First-principles data

Compound, Symmetry, Functional, K0 [GPa]
tetragonal YOsGe₃ (yttrium osmium germanide), "I4mm, #107", rev-vdW-DF2, 102